Sc2InAuO6 (space group P-1) by r2SCAN+D3(BJ) (remark: doubtful) → hole mass (harmonic mean over directions) 3.417 m_e
ZnWN2 (space group #194), (10-10) biaxial strain, ε∥ = -2.25%, ε⊥ = 0 by r2SCAN → mean distance to the nearest neighbour 2.106 Å, shortest distance from N to its first shell of neighbours 2.098 Å, longest distance from N to its first shell of neighbours 2.154 Å
KInSe2 (space group #164) by rev-vdW-DF2 → lowest optical phonon at the zone centre (negative if imaginary) 89.47 cm⁻¹
Hf2V3Cu (space group #166) by HSE06 → density of states within about 0.2 eV of the Fermi level 0.817 states/eV per atom
Na4HCl2Br (space group #10) by PET-OMAD-S+D3(BJ) (machine-learned potential) → lowest optical phonon at the zone centre (negative if imaginary) 66.47 cm⁻¹
Fe5Ge (space group Cmmm) by r2SCAN+rVV10 (remark: doubtful: it includes the strain energy of another functional's geometry) → energy of formation 0.0 eV per atom
Pb7S5Se2 (space group #160) by PBEsol → lowest optical phonon at the zone centre (negative if imaginary) 22.85 cm⁻¹, mean electronic relative permittivity 10.78, long-wavelength refractive index (mean over directions) 3.283
InAl2BAs4 (space group Amm2) by HSE06 → mean electron mass 0.17 electron masses